Simulation summary

When the gas-phase reaction SiCl(CH3)3 + cyclo[NHSiH2NHSiH2] → Si(CH3)3(NHSiH2NHSiH2Cl) (second reactant: a molecular model of a silazane ring of two Si; surface modeled: silicon nitride) is calculated with ωB97M-V//ωB97X-D3(BJ), the Eckart transmission coefficient for the highest-energy transition state at 100 °C is 1, the Eckart transmission coefficient for the highest-energy transition state at 200 °C is 1, the Eckart transmission coefficient for the highest-energy transition state at 300 °C is 1 and the Eckart transmission coefficient for the highest-energy transition state at 400 °C is 1. We ran ωB97M-V//ωB97X-D3(BJ) on the gas-phase oxygen transfer Ni(CO)3 + N2O → NiO(CO)3 + N2 and found that its Eckart tunneling enhancement factor at 100 °C for the highest TS of the reaction on the triplet surface is 1, its Eckart tunneling enhancement factor at 200 °C for the highest TS of the reaction on the triplet surface is 1, its Eckart tunneling enhancement factor at 300 °C for the highest TS of the reaction on the triplet surface is 1 and its Eckart tunneling enhancement factor at 400 °C for the highest TS of the reaction on the triplet surface is 1. When the gas-phase silylation SiHCl3 + SiHCl3 → Si2Cl6 + H2 is calculated with ωB97M-V//ωB97X-D3(BJ), the Eckart transmission coefficient for the highest-energy transition state at 100 °C is 4.2, the Eckart transmission coefficient for the highest-energy transition state at 200 °C is 2.2, the Eckart transmission coefficient for the highest-energy transition state at 300 °C is 1.7 and the Eckart transmission coefficient for the highest-energy transition state at 400 °C is 1.4. We ran ωB97M-V//ωB97X-D3(BJ) on the gas-phase reaction CH3C(O)OH + Si(OCH3)(OSiH3)3 → CH3OH + Si(OSiH3)3(OC(O)(CH3)) (second reactant: a molecular model of a methoxy group; surface modeled: silica) and found that its Eckart transmission coefficient for the highest-energy transition state at 100 °C is 1, its Eckart transmission coefficient for the highest-energy transition state at 200 °C is 1, its Eckart transmission coefficient for the highest-energy transition state at 300 °C is 1 and its Eckart transmission coefficient for the highest-energy transition state at 400 °C is 1. When the gas-phase abstraction CuCl + H → Cu + HCl is calculated with ωB97M-V//ωB97X-D3(BJ), the Eckart transmission coefficient for the highest-energy transition state at 100 °C is 1, the Eckart transmission coefficient for the highest-energy transition state at 200 °C is 1, the Eckart transmission coefficient for the highest-energy transition state at 300 °C is 1 and the Eckart transmission coefficient for the highest-energy transition state at 400 °C is 1. We ran ωB97M-V//ωB97X-D3(BJ) on the gas-phase reaction Si(OCH3)3(CH2CH2CH3) + Si(CH3)(OSiH3)3 → Si(CH3)(OCH3)2(CH2CH2CH3) + Si(OCH3)(OSiH3)3 (second reactant: a molecular model of a methyl; surface modeled: a low-k organosilicate) and found that its Eckart transmission coefficient for the highest-energy transition state at 100 °C is 1, its Eckart transmission coefficient for the highest-energy transition state at 200 °C is 1, its Eckart transmission coefficient for the highest-energy transition state at 300 °C is 1 and its Eckart transmission coefficient for the highest-energy transition state at 400 °C is 1. We ran ωB97M-V//ωB97X-D3(BJ) on the protonolysis reaction IrF6(g) + HCOOH(g) → Ir(HCOO)F5(g) + HF(g) and found that its Eckart transmission coefficient for the highest-energy transition state at 100 °C is 1, its Eckart transmission coefficient for the highest-energy transition state at 200 °C is 1, its Eckart transmission coefficient for the highest-energy transition state at 300 °C is 1 and its Eckart transmission coefficient for the highest-energy transition state at 400 °C is 1. We ran ωB97M-V//ωB97X-D3(BJ) on the gas-phase reaction MoOF4 + HOSiH2OSiH2OH → Mo(OSiH2OSiH2OH)(OH)F4 (path: proton relay through the neighboring OH; second reactant: a molecular model of a pair of neighbouring silanols; surface modeled: silica) and found that its Eckart transmission coefficient for the highest-energy transition state at 100 °C is 1.1, its Eckart transmission coefficient for the highest-energy transition state at 200 °C is 1, its Eckart transmission coefficient for the highest-energy transition state at 300 °C is 1 and its Eckart transmission coefficient for the highest-energy transition state at 400 °C is 1.